Simulation summary

Task: estimate the rev-vdW-DF2 result for NH3 substituting for S in freestanding monolayer 2H-MoS2 (remark: the same atoms are lower as another defect; such values missed their lab check).
Answer: E(+/0) - E_VBM 0.14 eV, E_CBM - E(+/0) 1.58 eV, CTL (+1/0) w.r.t. vacuum -6.02 eV, E(0/−) - E_VBM 1.67 eV, E_CBM - E(0/−) 0.06 eV and CTL (0/-1) w.r.t. vacuum -4.49 eV

Task: estimate the DD-RSH-CAM result for B substituting for Y in YAG (Y3Al5O12) in Ia-3d (remark: the carriers may be the host's own; a charge may not be stable; the host's gap may be too wide).
Answer: E(0/2−) - E_VBM 7.29 eV and E_CBM - E(0/2−) 0.80 eV

Q: What does HSEsol give for a Hf–Li defect pair (Hf_{In}–Li_{Zn}) in monoclinic Ga1 In1 O4 Zn1 in P2/m (cations ordered, energetically most favourable configuration at each charge) (remark: not checked against measurements)?
A: The E(+/0) - E_VBM is 0.16 eV, the linear pressure coefficient of ε(+1/0) − E_VBM is -17 meV/GPa and the rate of change with pressure of E_C − E_T for the (+1/0) level is 39 meV/GPa.

Task: estimate the DD-RSH-CAM result for a Zn interstitial defect in monoclinic Al7 In1 N8 in Cm (alloy with ordered site occupancies) (remark: a lower state may be missing; this method missed its lab check).
Answer: E(2+/0) - E_VBM 4.41 eV and E_CBM - E(2+/0) 0.81 eV

Q: What does DD-RSH-CAM give for Mg substituting for Si in orthorhombic N2 O1 Si2 in Cmc2_1 (remark: a charge may not be stable; the host's gap may be too wide)?
A: The E(+/0) - E_VBM is 1.38 eV and the E_CBM - E(+/0) is 6.73 eV.

Task: estimate the HSE06 hybrid DFT result for single Ga vacancy in a freestanding GaSe monolayer (remark: such values missed their lab check).
Answer: E(−/2−) - E_VBM 3.20 eV, E_CBM - E(−/2−) -0.35 eV and CTL (-1/-2) w.r.t. vacuum -3.11 eV

Task: estimate the HSE06 hybrid DFT result for N on Si's site next to Sn on Si's site in diamond cubic Si in Fd-3m (in its lowest form at each charge).
Answer: E(+/0) - E_VBM 0.69 eV, linear pressure coefficient of ε(+1/0) − E_VBM 10 meV/GPa and rate of change with pressure of E_C − E_T for the (+1/0) level -28 meV/GPa

Task: estimate the DD-r2SCAN result for an Ir interstitial defect in 4H-SiC (charge-state-specific ground-state geometry) (remark: not checked against measurements).
Answer: E(0/−) - E_VBM 2.09 eV, linear pressure coefficient of ε(0/-1) − E_VBM -7 meV/GPa and rate of change with pressure of E_C − E_T for the (0/-1) level 10 meV/GPa

Q: What does HSE06 hybrid DFT give for a H interstitial defect in orthorhombic Hf1 O2 in Pca2_1 (total magnetic moment 0 μB for q = +1 and 1 μB for q = 0) (remark: one charge is never the lowest (negative U))?
A: The E(+/0) - E_VBM is 5.49 eV and the E_CBM - E(+/0) is 0.60 eV.

Q: What does G0W0 from r2SCAN + r2SCAN+rVV10 relaxation energies give for C substituting for Se in cristobalite-like GeSe2 in I-42d (remark: not converged with the cell's size; not checked against measurements)?
A: The E(0/−) - E_VBM is 0.96 eV and the E(−/2−) - E_VBM is 1.69 eV.

Q: What does DD-RSH-CAM give for W substituting for Zr in polar orthorhombic ZrO2 (remark: spin-orbit coupling matters here, and is left out; less sure for a partly filled d or f shell)?
A: The E(2+/+) - E_VBM is 3.67 eV, the E_CBM - E(2+/+) is 2.80 eV, the E(+/0) - E_VBM is 3.92 eV, the E_CBM - E(+/0) is 2.55 eV, the E(0/−) - E_VBM is 5.13 eV and the E_CBM - E(0/−) is 1.33 eV.

Task: estimate the dielectric-dependent range-separated hybrid r2SCAN result for Ge-for-Se substitution in a freestanding 2H-phase WSe2 monolayer (remark: such values missed their lab check).
Answer: E(+/0) - E_VBM 0.18 eV, E_CBM - E(+/0) 2.40 eV, CTL (+1/0) w.r.t. vacuum -5.59 eV, E(0/−) - E_VBM 1.14 eV, E_CBM - E(0/−) 1.44 eV and CTL (0/-1) w.r.t. vacuum -4.63 eV

Task: estimate the DD-r2SCAN result for Rh substituting for Al in sapphire (Al2O3) (charge-state-specific ground-state geometry) (remark: not checked against measurements).
Answer: E(+/0) - E_VBM 2.46 eV, linear pressure coefficient of ε(+1/0) − E_VBM 2 meV/GPa and rate of change with pressure of E_C − E_T for the (+1/0) level 49 meV/GPa

Q: What does r2SCAN+rVV10 with HSE06 band edges give for Na substituting for Mo in 2H-MoSe2?
A: The E(0/−) - E_VBM is 0.40 eV, the E_CBM - E(0/−) is 0.99 eV, the E(−/2−) - E_VBM is 0.92 eV and the E_CBM - E(−/2−) is 0.47 eV.

Task: estimate the G0W0 from r2SCAN + r2SCAN relaxation energies result for interstitial Zn in alpha-quartz SiO2 in P3221 (remark: a lower state may be missing; the host's gap may be too narrow; the carriers probably lie mostly on the host's atoms; not converged with the cell's size; not checked against measurements).
Answer: E(0/2−) - E_VBM 8.25 eV

Q: What does r2SCAN+rVV10 + SOC give for F_ad on free-standing ML h-BN (remark: depends on the cell's size; such values missed their lab check)?
A: The E(+/0) - E_VBM is -0.49 eV and the CTL (+1/0) w.r.t. vacuum is -6.53 eV.

Task: estimate the DD-PBE0 on r2SCAN geometries result for an extra Al atom in amorphous TeO2 (mean over cells' lowest sites) (remark: not checked against measurements; a learned potential made the glass; a charge between them is left out, as it didn't stay on the guest).
Answer: E(3+/+) - E_VBM 2.55 eV

Q: What does DD-RSH-CAM give for a H interstitial defect in rhombohedral O6 Pb2 Ti1 Zr1 in R3m (remark: a lower state may be missing; this method missed its lab check)?
A: The E(+/0) - E_VBM is 3.26 eV, the E_CBM - E(+/0) is 1.13 eV, the E(0/−) - E_VBM is 4.01 eV and the E_CBM - E(0/−) is 0.37 eV.

Q: What does DD-RSH-CAM give for S on O's site in HfZrO4 in Cmmm (on the 4j site with 2 Hf + 1 Zr neighbours at a mean 2.10 Å)?
A: The E(4+/0) - E_VBM is 2.78 eV and the E_CBM - E(4+/0) is 3.67 eV.

Q: What does HSE06 hybrid DFT give for a single N-for-O substitution in an amorphous oxide with cation composition In:Ga:Zn = 1:4:1 (O site originally coordinated by Ga (1.82 Å), Zn (1.96 Å) and In (2.08 Å)) (remark: a learned potential made the glass; not checked against measurements, and a related check on crystals missed; one site in one model)?
A: The E(+/−) - E_VBM is 1.76 eV.

Task: estimate the r2SCAN+rVV10 on r2SCAN geometries result for one excess Cu atom in methyl-terminated silicate glass (SiCOH) having 2 methyl groups per 3 Si atoms (most stable site in each amorphous cell, cell-averaged) (remark: not checked against measurements; the glass is a bond-switching model; inside a band).
Answer: E(2+/+) - E_VBM -0.06 eV

Task: estimate the r2SCAN with HSE06 band edges result for B at a substitutional site in cubic diamond (C) (remark: may be too deep; the host's gap may be too narrow; only probably shallow; this method missed its lab check).
Answer: E(0/−) - E_VBM 0.28 eV and E_CBM - E(0/−) 5.02 eV
In experiments on C (diamond, Fd-3m), the defect level above the valence band is 370 meV (for B, acceptor) and the defect level above the valence band is 0.35 eV (for B, acceptor).

Task: estimate the HSE06 hybrid DFT result for vanadium on Hf's site beside a vacancy of S in free-standing monolayer 1T-HfS2 (remark: such values missed their lab check).
Answer: E(2+/+) - E_VBM 0.22 eV, E_CBM - E(2+/+) 1.96 eV, CTL (+2/+1) w.r.t. vacuum -6.83 eV, E(+/0) - E_VBM 1.27 eV, E_CBM - E(+/0) 0.91 eV and CTL (+1/0) w.r.t. vacuum -5.79 eV

Task: estimate the r2SCAN meta-GGA result for S substituting for O in bixbyite In2O3 in Ia-3 (N↑ − N↓ equivalent to 0 μB at q = +4 and 1 μB at q = +3, higher-lying local minimum at q = +4) (remark: the same atoms are lower as another defect; one charge is never the lowest (negative U); one charge would lose its carrier to a band; this method missed its lab check).
Answer: E(4+/3+) - E_VBM -0.52 eV and E_CBM - E(4+/3+) 2.18 eV

Task: estimate the DD-RSH-CAM result for Zr on Al's site in α-AlF3 in R-3c (remark: less sure for a partly filled d or f shell; the host's gap may be too wide; this method missed its lab check).
Answer: E(+/0) - E_VBM 10.52 eV, E_CBM - E(+/0) 5.00 eV, E(0/−) - E_VBM 13.18 eV, E_CBM - E(0/−) 2.34 eV, E(−/2−) - E_VBM 14.01 eV and E_CBM - E(−/2−) 1.51 eV

Q: What does HSE06 hybrid DFT give for Si_S point defect in suspended monolayer 1T-SnS2 (remark: the same atoms are lower as another defect; such values missed their lab check)?
A: The E(2+/+) - E_VBM is 1.14 eV, the E_CBM - E(2+/+) is 1.38 eV, the CTL (+2/+1) w.r.t. vacuum is -6.30 eV, the E(+/0) - E_VBM is 1.41 eV, the E_CBM - E(+/0) is 1.11 eV and the CTL (+1/0) w.r.t. vacuum is -6.03 eV.

Task: estimate the r2SCAN meta-GGA result for Ru substituting for Ga in α-GaN (charge-state-specific ground-state geometry) (remark: not checked against measurements).
Answer: E(+/0) - E_VBM 2.01 eV, linear pressure coefficient of ε(+1/0) − E_VBM 3 meV/GPa and rate of change with pressure of E_C − E_T for the (+1/0) level 33 meV/GPa

Q: What does r2SCAN meta-GGA give for B on Si's site next to B on Si's site in β-Si3N4 in P63/m (in its lowest form at each charge) (remark: the pair may not be bound; its two charges lie on unlike sites or axes; not checked against measurements)?
A: The E(−/2−) - E_VBM is 1.37 eV, the linear pressure coefficient of ε(-1/-2) − E_VBM is 0 meV/GPa and the rate of change with pressure of E_C − E_T for the (-1/-2) level is 15 meV/GPa.

Q: What does dielectric-dependent range-separated hybrid r2SCAN give for In_Sn point defect in suspended monolayer 1T-SnSe2 (remark: such values missed their lab check)?
A: The E(+/−) - E_VBM is 0.97 eV, the E_CBM - E(+/−) is 1.39 eV and the CTL (+1/-1) w.r.t. vacuum is -6.08 eV.

Task: estimate the HISS result for a B–vacancy defect pair (B_{Ge}–V_{Si}) in zinc blende SiGe (ordered alloy, total magnetic moment 2 μB for q = -1 and 1 μB for q = -2) (remark: the spin is unsure; the pair isn't bound at some charges; this method missed its lab check).
Answer: E(−/2−) - E_VBM 1.16 eV and E_CBM - E(−/2−) 0.19 eV

Q: What does dielectric-dependent range-separated hybrid r2SCAN give for Nb on W's site beside N on S's site in free-standing monolayer 2H-WS2 (remark: such values missed their lab check)?
A: The E(0/−) - E_VBM is 1.28 eV, the E_CBM - E(0/−) is 1.65 eV, the CTL (0/-1) w.r.t. vacuum is -5.15 eV, the E(−/2−) - E_VBM is 2.42 eV, the E_CBM - E(−/2−) is 0.51 eV and the CTL (-1/-2) w.r.t. vacuum is -4.01 eV.

Q: What does r2SCAN with HSE06 band edges give for Cr on Te's site in α-TeO2 in P41212 (remark: less sure for a partly filled d or f shell; the host's gap may be too narrow; this method missed its lab check)?
A: The E(2+/+) - E_VBM is 1.12 eV, the E_CBM - E(2+/+) is 3.05 eV, the E(+/0) - E_VBM is 1.44 eV, the E_CBM - E(+/0) is 2.73 eV, the E(0/−) - E_VBM is 1.75 eV and the E_CBM - E(0/−) is 2.42 eV.